Computed values

formula, case, method, remark, result
amorphous In-Ga-Zn oxide (In:Ga:Zn = 1:3:2), "In atom (neighbours O at 2.05, 2.09, 2.10, 2.15 and 2.32 Å; nearest metal In at 3.20 Å; 4.94 Å from the defect) at an O vacancy (charge +1; the missing O was bonded to 2 Ga and 1 Zn; nearest metals Ga at 1.8 Å, Ga at 1.8 Å, Zn at 2.1 Å, Ga at 2.9 Å and Zn at 3.5 Å)", r2SCAN, a learned potential made the glass; this form is never the stable one in HSE06, s contribution to the local spin moment in the PAW sphere 0.001 electrons; on-site p spin magnetisation within the PAW radius 0.001 electrons; local d spin magnetization in the PAW sphere 0.000 electrons
amorphous In-Zn oxide (In:Zn = 5:1), "In atom (neighbours O at 2.05, 2.14, 2.20, 2.26 and 2.32 Å; nearest metal In at 3.29 Å; 3.48 Å from the defect) at an O vacancy (charge +1; the missing O was bonded to 3 In; nearest metals In at 2.3 Å, In at 2.4 Å, In at 2.8 Å, In at 3.0 Å and In at 3.2 Å)", r2SCAN, a learned potential made the glass; it may ionize in a larger cell; this form is never the stable one in HSE06, s contribution to the local spin moment in the PAW sphere 0.005 electrons; on-site p spin magnetisation within the PAW radius 0.000 electrons; local d spin magnetization in the PAW sphere 0.000 electrons
amorphous gallium zinc oxide with an atomic Ga:Zn ratio of 1:2, "H atom (neighbours Ga at 1.65 Å (which has 3 O), Zn at 1.95 Å (3 O), Zn at 2.25 Å (3 O); nearest O at 2.75 and 2.83 Å) at an O vacancy holding one H (charge 0; as H on metal; the missing O was bonded to 1 Ga and 3 Zn; nearest metals Ga at 1.8 Å, Zn at 2.1 Å, Zn at 2.2 Å, Zn at 3.0 Å and Ga at 3.3 Å)", LAK on r2SCAN geometries, a learned potential made the glass; this form is never the stable one in HSE06, s contribution to the local spin moment in the PAW sphere 0.004 electrons
InGaZnO4 in a low-density amorphous state at 4.75 g/cm³, "O atom (neighbours Zn at 1.90 Å (which has 4 O), In at 2.08 Å (4 O), In at 2.15 Å (5 O); 3.02 Å from the defect) at an O vacancy (charge +1; the missing O was bonded to 1 In and 2 Zn; nearest metals In at 1.9 Å, Zn at 2.4 Å, Zn at 2.7 Å, Ga at 3.2 Å and Ga at 3.4 Å)", r2SCAN, a learned potential made the glass; this form is never the stable one in HSE06, s contribution to the local spin moment in the PAW sphere 0.010 electrons; on-site p spin magnetisation within the PAW radius 0.068 electrons
a-InGaZnO (In:Ga:Zn = 2:3:1), "In atom (neighbours O at 2.10, 2.14, 2.14, 2.19, 2.24 and 2.47 Å; nearest metal Zn at 3.01 Å; 4.21 Å from the defect) at an O vacancy (charge +1; the missing O was bonded to 1 In, 1 Ga and 1 Zn; nearest metals In at 1.9 Å, Zn at 2.3 Å, Ga at 2.6 Å, In at 3.0 Å and In at 3.2 Å)", r2SCAN, a learned potential made the glass; this form is never the stable one in HSE06, s contribution to the local spin moment in the PAW sphere 0.003 electrons; on-site p spin magnetisation within the PAW radius 0.000 electrons; local d spin magnetization in the PAW sphere 0.000 electrons
amorphous indium gallium oxide with an atomic In:Ga ratio of 1:1, "O atom (neighbours In at 2.11 Å (which has 7 O), In at 2.13 Å (5 O), In at 2.17 Å (4 O), In at 2.27 Å (7 O); 2.96 Å from the defect) at an O vacancy (charge +1; the missing O was bonded to 3 In and 1 Ga; nearest metals In at 2.1 Å, In at 2.2 Å, In at 2.5 Å, Ga at 3.2 Å and Ga at 3.2 Å)", r2SCAN, a learned potential made the glass; this form is never the stable one in HSE06, s contribution to the local spin moment in the PAW sphere 0.008 electrons; on-site p spin magnetisation within the PAW radius 0.055 electrons
a-InGaZnO (In:Ga:Zn = 1:4:1), "Ga atom (neighbours O at 1.84, 1.84, 1.89 and 2.08 Å; nearest metal Ga at 2.89 Å; 2.14 Å from the defect) at an O vacancy (charge +1; the missing O was bonded to 1 In, 1 Ga and 1 Zn; nearest metals In at 2.0 Å, Ga at 2.1 Å, Zn at 2.2 Å, Ga at 3.3 Å and Ga at 3.7 Å)", HSE06 on r2SCAN geometries, a learned potential made the glass; this form is never the stable one in HSE06, s contribution to the local spin moment in the PAW sphere 0.008 electrons; on-site p spin magnetisation within the PAW radius 0.013 electrons; local d spin magnetization in the PAW sphere 0.007 electrons
amorphous In-Ga-Zn oxide (In:Ga:Zn = 3:1:2), "O atom (neighbours Zn at 1.97 Å (which has 3 O), Zn at 1.99 Å (4 O), In at 2.18 Å (6 O), In at 2.26 Å (6 O); 3.05 Å from the defect) at an O vacancy (charge +1; the missing O was bonded to 3 In and 1 Zn; nearest metals Zn at 1.7 Å, In at 2.1 Å, In at 2.4 Å, In at 2.7 Å and In at 3.4 Å)", r2SCAN, a learned potential made the glass; it may ionize in a larger cell; this form is never the stable one in HSE06, s contribution to the local spin moment in the PAW sphere 0.006 electrons; on-site p spin magnetisation within the PAW radius 0.046 electrons
amorphous In-Ga-Zn oxide (In:Ga:Zn = 2:1:2), "In atom (neighbours O at 2.14, 2.21, 2.24, 2.26 and 2.26 Å; nearest metal Zn at 2.95 Å; 4.81 Å from the defect) at an O vacancy holding one H (charge 0; as H on metal; the missing O was bonded to 3 In and 1 Ga; nearest metals Ga at 1.8 Å, In at 2.4 Å, In at 2.5 Å, In at 2.6 Å and Ga at 3.4 Å)", HSE06 on r2SCAN geometries, a learned potential made the glass; it may ionize in a larger cell; this form is never the stable one in HSE06, s contribution to the local spin moment in the PAW sphere 0.001 electrons; on-site p spin magnetisation within the PAW radius 0.000 electrons; local d spin magnetization in the PAW sphere 0.000 electrons
amorphous gallium zinc oxide with an atomic Ga:Zn ratio of 5:1, "Ga atom (neighbours O at 1.82, 1.84, 1.87 and 1.88 Å; nearest metal Ga at 3.08 Å; 4.63 Å from the defect) at an O vacancy (charge +1; the missing O was bonded to 3 Ga; nearest metals Ga at 1.8 Å, Ga at 2.1 Å, Ga at 2.6 Å, Ga at 3.1 Å and Ga at 3.1 Å)", r2SCAN, a learned potential made the glass; this form is never the stable one in HSE06, s contribution to the local spin moment in the PAW sphere 0.005 electrons; on-site p spin magnetisation within the PAW radius 0.003 electrons; local d spin magnetization in the PAW sphere 0.000 electrons
a-InGaZnO (In:Ga:Zn = 1:1:2), "Zn atom (neighbours O at 1.81, 1.89 and 1.91 Å; nearest metal In at 2.99 Å; 3.75 Å from the defect) at an O vacancy holding one H (charge 0; as H on metal; the missing O was bonded to 3 In and 1 Zn; nearest metals Zn at 1.9 Å, In at 2.2 Å, In at 2.8 Å, In at 3.4 Å and Zn at 3.8 Å)", HSE06 on r2SCAN geometries, a learned potential made the glass; this form is never the stable one in HSE06, s contribution to the local spin moment in the PAW sphere -0.004 electrons; on-site p spin magnetisation within the PAW radius 0.002 electrons; local d spin magnetization in the PAW sphere 0.013 electrons
amorphous indium zinc oxide with an atomic In:Zn ratio of 1:1, "O atom (neighbours Zn at 1.98 Å (which has 4 O), In at 2.10 Å (6 O), In at 2.13 Å (6 O), In at 2.51 Å (6 O); H at 2.16 Å; 2.16 Å from the defect) at interstitial H (charge 0; as H on metal; nearest metals Zn at 1.7 Å, In at 2.2 Å, Zn at 2.3 Å, In at 2.6 Å and Zn at 2.9 Å)", LAK on r2SCAN geometries, a learned potential made the glass; the structure isn't a minimum in HSE06; this form is never the stable one in HSE06, s contribution to the local spin moment in the PAW sphere 0.004 electrons; on-site p spin magnetisation within the PAW radius 0.137 electrons
a-InGaZnO (In:Ga:Zn = 2:1:1), "O atom (neighbours Ga at 1.98 Å (which has 4 O), Zn at 2.02 Å (3 O), In at 2.17 Å (5 O), In at 2.25 Å (6 O); 2.52 Å from the defect) at an O vacancy (charge +1; the missing O was bonded to 2 In and 2 Zn; nearest metals Zn at 1.9 Å, Zn at 2.0 Å, In at 2.4 Å, In at 2.5 Å and Ga at 3.3 Å)", HSE06 on r2SCAN geometries, a learned potential made the glass; it may ionize in a larger cell; this form is never the stable one in HSE06, s contribution to the local spin moment in the PAW sphere 0.010 electrons; on-site p spin magnetisation within the PAW radius 0.029 electrons
a-InGaZnO (In:Ga:Zn = 1:2:1), "O atom (neighbours Zn at 1.93 Å (which has 5 O), Zn at 1.99 Å (4 O), Zn at 2.02 Å (4 O), In at 2.22 Å (4 O); 2.91 Å from the defect) at an O vacancy holding one H (charge 0; as H on metal; the missing O was bonded to 1 In, 2 Ga and 1 Zn; nearest metals Ga at 1.7 Å, In at 1.8 Å, Ga at 2.1 Å, Zn at 2.6 Å and Zn at 3.6 Å)", LAK on r2SCAN geometries, a learned potential made the glass; this form is never the stable one in HSE06, s contribution to the local spin moment in the PAW sphere 0.004 electrons; on-site p spin magnetisation within the PAW radius 0.049 electrons
a-InGaZnO (In:Ga:Zn = 1:3:6), "In atom (neighbours O at 2.09, 2.09, 2.13, 2.23 and 2.40 Å; nearest metal Zn at 3.02 Å; 5.68 Å from the defect) at an O vacancy (charge +1; the missing O was bonded to 1 Ga and 2 Zn; nearest metals Zn at 1.8 Å, Ga at 1.8 Å, Ga at 2.8 Å, Zn at 2.9 Å and Zn at 3.4 Å)", r2SCAN, a learned potential made the glass; it may ionize in a larger cell; this form is never the stable one in HSE06, s contribution to the local spin moment in the PAW sphere 0.002 electrons; on-site p spin magnetisation within the PAW radius 0.000 electrons; local d spin magnetization in the PAW sphere 0.000 electrons
a-InGaZnO (In:Ga:Zn = 10:1:1), "O atom (neighbours Ga at 1.86 Å (which has 4 O), In at 2.08 Å (3 O), In at 2.10 Å (4 O); 3.23 Å from the defect) at an O vacancy holding one H (charge 0; as H on metal; the missing O was bonded to 3 In; nearest metals In at 2.1 Å, In at 2.1 Å, In at 3.1 Å, In at 3.7 Å and Ga at 3.7 Å)", LAK on r2SCAN geometries, a learned potential made the glass; it may ionize in a larger cell; this form is never the stable one in HSE06, s contribution to the local spin moment in the PAW sphere 0.008 electrons; on-site p spin magnetisation within the PAW radius 0.038 electrons
amorphous In-Ga-Zn oxide (In:Ga:Zn = 5:1:6), "O atom (neighbours Zn at 1.99 Å (which has 4 O), In at 2.09 Å (4 O), In at 2.19 Å (5 O), Zn at 2.24 Å (5 O); 2.83 Å from the defect) at an O vacancy (charge +1; the missing O was bonded to 2 In, 1 Ga and 1 Zn; nearest metals Ga at 1.8 Å, In at 2.0 Å, Zn at 2.4 Å, In at 2.7 Å and In at 3.6 Å)", LAK on r2SCAN geometries, a learned potential made the glass; this form is never the stable one in HSE06, s contribution to the local spin moment in the PAW sphere 0.003 electrons; on-site p spin magnetisation within the PAW radius 0.055 electrons
a-InGaZnO (In:Ga:Zn = 2:1:3), "O atom (neighbours Zn at 1.99 Å (which has 4 O), Zn at 2.01 Å (4 O), In at 2.13 Å (6 O), In at 2.24 Å (5 O); 3.48 Å from the defect) at an O vacancy holding one H (charge 0; as H on metal; the missing O was bonded to 2 In, 1 Ga and 1 Zn; nearest metals In at 1.7 Å, In at 1.8 Å, Ga at 2.5 Å, Zn at 2.6 Å and Zn at 3.2 Å)", HSE06 on r2SCAN geometries, a learned potential made the glass; this form is never the stable one in HSE06, s contribution to the local spin moment in the PAW sphere 0.003 electrons; on-site p spin magnetisation within the PAW radius 0.046 electrons
amorphous In-Ga oxide (In:Ga = 1:2), "O atom (neighbours Ga at 1.82 Å (which has 3 O), Ga at 1.90 Å (6 O), In at 2.16 Å (6 O); 3.12 Å from the defect) at an O vacancy (charge +1; the missing O was bonded to 2 In and 2 Ga; nearest metals Ga at 1.7 Å, In at 2.0 Å, In at 2.4 Å, Ga at 2.5 Å and Ga at 3.4 Å)", LAK on r2SCAN geometries, a learned potential made the glass; this form is never the stable one in HSE06, s contribution to the local spin moment in the PAW sphere 0.003 electrons; on-site p spin magnetisation within the PAW radius 0.047 electrons
a-InGaZnO (In:Ga:Zn = 4:1:1), "In atom (neighbours O at 2.05, 2.06, 2.06 and 2.32 Å; H at 2.35 Å; nearest metal Ga at 3.15 Å; 2.35 Å from the defect) at an O vacancy holding one H (charge 0; as H on metal; the missing O was bonded to 3 In and 1 Ga; nearest metals In at 2.1 Å, In at 2.4 Å, Ga at 2.6 Å, In at 3.0 Å and In at 3.0 Å)", LAK on r2SCAN geometries, a learned potential made the glass; this form is never the stable one in HSE06, s contribution to the local spin moment in the PAW sphere 0.008 electrons; on-site p spin magnetisation within the PAW radius 0.028 electrons; local d spin magnetization in the PAW sphere 0.014 electrons
amorphous In2O3, "O atom (neighbours In at 2.21 Å (which has 6 O), In at 2.28 Å (6 O), In at 2.30 Å (5 O), In at 2.32 Å (4 O); 2.46 Å from the defect) at an O vacancy holding one H (charge 0; as H on metal; the missing O was bonded to 3 In; nearest metals In at 1.6 Å, In at 2.1 Å, In at 2.4 Å, In at 3.1 Å and In at 3.8 Å)", HSE06 on r2SCAN geometries, a learned potential made the glass; this form is never the stable one in HSE06, s contribution to the local spin moment in the PAW sphere 0.005 electrons; on-site p spin magnetisation within the PAW radius 0.056 electrons
amorphous indium zinc oxide with an atomic In:Zn ratio of 1:3, "In atom (neighbours O at 2.07, 2.11, 2.11, 2.14 and 2.44 Å; nearest metal Zn at 2.93 Å; 4.7 Å from the defect) at an O vacancy (charge +1; the missing O was bonded to 2 In and 1 Zn; nearest metals Zn at 1.8 Å, In at 2.2 Å, In at 2.3 Å, Zn at 3.2 Å and Zn at 3.3 Å)", LAK on r2SCAN geometries, a learned potential made the glass; it may ionize in a larger cell; this form is never the stable one in HSE06, s contribution to the local spin moment in the PAW sphere 0.006 electrons; on-site p spin magnetisation within the PAW radius 0.004 electrons; local d spin magnetization in the PAW sphere 0.000 electrons
amorphous Ga-Zn oxide (Ga:Zn = 1:5), "Zn atom (neighbours O at 1.94, 1.97, 1.99 and 2.16 Å; H at 1.77 Å; nearest metal Zn at 2.69 Å; 1.77 Å from the defect) at interstitial H (charge 0; as H on metal; nearest metals Zn at 1.8 Å, Zn at 1.8 Å, Zn at 2.6 Å, Zn at 2.7 Å and Zn at 3.1 Å)", r2SCAN, a learned potential made the glass; the structure isn't a minimum in HSE06; this form is never the stable one in HSE06, s contribution to the local spin moment in the PAW sphere -0.012 electrons; on-site p spin magnetisation within the PAW radius -0.003 electrons; local d spin magnetization in the PAW sphere 0.072 electrons
amorphous indium zinc oxide with an atomic In:Zn ratio of 1:2, "O atom (neighbours Zn at 2.03 Å (which has 5 O), In at 2.15 Å (6 O), Zn at 2.17 Å (5 O), In at 2.20 Å (5 O); 2.46 Å from the defect) at interstitial H (charge 0; as H on metal; nearest metals Zn at 2.2 Å, In at 2.5 Å, In at 2.6 Å, In at 2.9 Å and Zn at 3.0 Å)", HSE06 on r2SCAN geometries, a learned potential made the glass; the structure isn't a minimum in HSE06; this form is never the stable one in HSE06, s contribution to the local spin moment in the PAW sphere 0.002 electrons; on-site p spin magnetisation within the PAW radius 0.068 electrons